| Formula | Space group | System | Functional | Remark | Result | experiment |
|---|---|---|---|---|---|---|
| rhombohedral CdHgSeTe | R3m, rhombohedral | - | HSE06 hybrid DFT | - | calculated E_gap 0.18 eV | - |
| rhombohedral PbSnSSe(11-20) | R3m, rhombohedral | 6.4 Å thick film | HSE03 | - | ionisation energy 4.57 eV | - |
| tetragonal TlGaTe2 | I4/mcm, tetragonal | - | r2SCAN meta-GGA | - | formation energy per atom -0.46 eV atom⁻¹ | - |
| Cu4Zn | I4/m | (110) surface, 12.3 Å film | DFT (PBE) | - | vacuum work function 4.28 eV | - |
| rhombohedral TlBiSeTe | R3m, rhombohedral | - | SevenNet-l3i5 (machine-learned potential) | - | formation energy per atom -0.38 eV atom⁻¹ | - |
| trigonal InScN2(11-20) | P3m1, trigonal | 7.1 Å thick film | AM05 | doubtful: it includes the strain energy of another functional's geometry | surface energy σ 1.50 J/m^2 | - |
| rutile TiO2 | P42/mnm | - | r2SCAN meta-GGA | doubtful: it includes the strain energy of another functional's geometry | formation energy per atom -3.36 eV atom⁻¹ | formation enthalpy = -226 kcal/mol (rutile, 298 K) |
| tetragonal La4Ru2MnFeSi4 | I-42m, tetragonal | - | MACE-MPA-0 (machine-learned potential) | - | atomic volume 21.1 Å3/atom | - |
| monoclinic Pt2SSe3 | Pm, monoclinic | - | rev-vdW-DF2 | - | mean interlayer d-spacing 4.962 Å | - |
| trigonal Ta2NbWC4 | P3m1, trigonal | Zr substituting for Ta (site 2 of 2), 1 out of 8 | DFT (PBEsol) | - | ΔE_sub -0.27 eV | - |
| 4H-Au(0001) | P6_3/mmc, hexagonal | 4.8 Å thick film | SCAN | doubtful: it includes the strain energy of another functional's geometry | surface energy σ 0.81 J/m^2 | Au (Fm-3m): mean surface energy = 1.4 J/m² (solid-vapor) |
| tetragonal HfGeSi2O8 | I-4m2, tetragonal | - | DFT (PBE) | - | calculated E_gap 1.31 eV | - |
| MgTiO3 | - | neutral Ti-on-Mg antisite in a sheet, 30-atom simulation cell, with respect to the elemental phases | SevenNet-l3i5 (machine-learned potential) | - | energy of formation -0.24 eV | - |
| monoclinic P2SeS2 | Cm, monoclinic | - | PBE+D3(BJ) | - | crystallographic density Dx 3.509 g/cm^3; mean NN distance 2.261 Å; length of lattice vector a 12.68 Å; unit-cell edge length b 3.440 Å; lattice constant c 8.907 Å; ∠(a, c) of the conventional cell 92.13 degrees | - |
| FeNiGeSi | P21 | (100) surface, 9.1 Å film | PBE+rVV10L | doubtful | vacuum work function 4.57 eV | - |
| MgZnSn4O10 | Amm2 | N substituting for O (next to 3 Sn and 1 Zn), 10% N | r2SCAN meta-GGA | - | length of lattice vector a 10.31 Å; unit-cell edge length b 3.981 Å; lattice constant c 10.32 Å; avg. dopant–NN distance (4 neighbors) 2.218 Å; volume change per atom 1.240 % | - |